Task: estimate the DFT (LDA) result for HfSnSe2S2 [P1, #1] (remark: doubtful: it includes the strain energy of another functional's geometry).
Answer: formation energy referenced to the Pc phases of HfSnS4 and HfSnSe4 13.68 meV/atom

Task: estimate the DFT (PBE) result for HfSnSe3S [P1].
Answer: formation energy referenced to the Pc phases of HfSnS4 and HfSnSe4 9.647 meV/atom